DFT results

RPBE//rev-vdW-DF2 predicts that CH3CH(CH3)CHC(CH3)CH3* → CH3C(CH3)CHC(CH3)CH3* + H* on Ru(10-15) has an activation barrier from the adsorbed reactant of 0.17 eV and an energy of the transition state relative to the gas-phase reactant of -0.17 eV.
RPBE//rev-vdW-DF2 predicts that the reaction NH2NH* → NH2* + NH* on Mo(321) has an activation barrier from the adsorbed reactant of 0.48 eV.